Simulation summary

LAK on r2SCAN geometries gives an O atom (bonded to 1 In, 1 Ga and 1 Zn; to 1 In, 2 Ga and 1 Zn without the defect; 3.57 Å from the defect) at an O vacancy (charge +2; the missing O was bonded to 2 In and 1 Ga; nearest metals In at 2.1 Å, In at 2.5 Å, Ga at 2.6 Å, Ga at 3.2 Å and Zn at 3.6 Å) in underdense amorphous InGaZnO4 of density 5.53 g/cm³ (remark: such values missed their lab check; a learned potential made the glass; includes a lasting rearrangement of the glass) a ¹⁷O quadrupole coupling constant (C_Q) of -3.27 MHz.